ωB97X-D3(BJ) predicts that gaseous GeH2(OH) (name: dihydrido(hydroxo)germanium) has a charge on the Ge atom from Hirshfeld population analysis (HPA) of 0.28 e, a lowest Hirshfeld charge on a terminal H atom bonded to the central Ge of -0.06 e, a maximum Hirshfeld charge q of an individual terminal H on the central Ge atom of -0.05 e, a Hirshfeld charge on the OH ligand of -0.17 e, a Hirshfeld Nα − Nβ for the Ge atom of 0.74 and a minimum Hirshfeld spin population ρs among H atoms bonded only to the central Ge of 0.07.

ωB97X-D3(BJ) gives gaseous GeFCl3⁻ (doublet, anion of: trichlorofluorogermane) a charge on the Ge atom from Hirshfeld population analysis (HPA) of 0.27 e, a charge on the F atom from Hirshfeld population analysis (HPA) of -0.29 e, a lowest Hirshfeld partial charge on any Cl atom of -0.35 e, a highest net charge on an individual chlorine atom from Hirshfeld population analysis of -0.28 e, a Hirshfeld Nα − Nβ for the Ge atom of 0.42 and a Hirshfeld Nα − Nβ for the F atom of 0.02.

ωB97X-D3(BJ) predicts that gaseous GeF2Cl2 (name: dichlorodifluorogermane) has a charge on the Ge atom from Hirshfeld population analysis (HPA) of 0.58 e, a Hirshfeld partial charge on each fluorine atom of -0.21 e and a Hirshfeld partial charge on each chlorine atom of -0.08 e.

ωB97X-D3(BJ) predicts that gaseous GeBr4⁺ (doublet, cation of: germanium tetrabromide) has a charge on the Ge atom from Hirshfeld population analysis (HPA) of 0.39 e, a lowest Hirshfeld partial charge on any Br atom of 0.09 e, a highest net charge on an individual bromine atom from Hirshfeld population analysis of 0.22 e, a Hirshfeld Nα − Nβ for the Ge atom of 0.01, a lowest Hirshfeld spin population (Nα − Nβ) on one Br atom of -0.01 and a most positive spin population of an individual bromine atom from Hirshfeld analysis of 0.50.

ωB97X-D3(BJ) gives gaseous GeH2(iPr)⁺ (singlet, cation of: dihydrido(isopropyl)germanium) a charge on the Ge atom from Hirshfeld population analysis (HPA) of 0.63 e, a Hirshfeld net atomic charge of each hydrogen atom bonded only to the central germanium atom of 0.02 e and an iPr group charge (Hirshfeld) of 0.34 e.

ωB97X-D3(BJ) predicts that gaseous GeMe3(vinyl)⁺ (doublet, cation of: trimethyl(vinyl)germane) has a charge on the Ge atom from Hirshfeld population analysis (HPA) of 0.48 e, a lowest net Hirshfeld charge of an individual CH₃ ligand of 0.02 e, a most positive Hirshfeld partial charge among the CH3 ligands of 0.05 e, a q_Hirshfeld(vinyl) of 0.43 e, a Hirshfeld Nα − Nβ for the Ge atom of 0.09 and a lowest spin population on any one methyl ligand from Hirshfeld analysis of 0.00.

ωB97X-D3(BJ) gives gaseous GeCl2(NMe2)2 (name: dichlorobis(dimethylamino)germane) a charge on the Ge atom from Hirshfeld population analysis (HPA) of 0.48 e, a Hirshfeld partial charge on each chlorine atom of -0.16 e and a stockholder (Hirshfeld) charge on each dimethylamido ligand of -0.08 e.

ωB97X-D3(BJ) predicts that gaseous GeBr2I2 (name: dibromodiiodogermane) has a charge on the Ge atom from Hirshfeld population analysis (HPA) of 0.27 e, a Hirshfeld partial charge on each bromine atom of -0.10 e and a Hirshfeld partial charge on each iodine atom of -0.04 e.